r²SCAN ΔSCF on r²SCAN+rVV10 geometries gives a C atom (in a molecule with no bond to the surface; bonded to 2 H and 2 C; one of 2 alike) of intact adsorbed BuOH on (101) surface of α-cristobalite SiO2 with a single-silanol density of 4.9 nm⁻² (surface coverage 0.61 nm⁻²) (remark: not checked against measurements) a core-level C 1s binding-energy shift (relative to C bonded to 2 H and 2 C in gaseous BuOH, a mean over 2 such atoms) of -0.17 eV, an initial-state part of the C 1s shift (relative to C bonded to 2 H and 2 C in gaseous BuOH, a mean over 2 such atoms) of 0.54 eV and a final-state (screening) part of the C 1s shift (relative to C bonded to 2 H and 2 C in gaseous BuOH, a mean over 2 such atoms) of -0.71 eV.